Crystal & Case & Functional & Remark & (+1/0) charge transition level above the a-InGaZn$_{4}$O$_{7}$ VBM [eV] \\
\hline
Zn vacancy near the interface of amorphous HfO$_{2}$ on amorphous InGaZn$_{4}$O$_{7}$ & 2.2 Å into the a-InGaZn$_{4}$O$_{7}$ from interface 1 & hybrid DFT (HSE06) & one site in one model; a metastable level; the defect moves or rebonds away from this site; includes a wider rearrangement of the stack; a lower state of another sort isn't counted; this method missed its lab check & 1.46 \\